Computed values

- HfO₂, O PKA, monoclinic baddeleyite structure, axes a < b < c, β = 99°, bonded to 4 Hf, 192-atom cell at 0 K: r2SCAN molecular dynamics (remark: this method missed its lab check in oxides; may be off, as a trajectory didn't conserve energy well) lowest displacement threshold among 12 trial directions, for any lasting damage 13.7 eV, lowest displacement threshold energy (Frenkel pair of any atom, not necessarily the PKA) among 12 directions 13.7 eV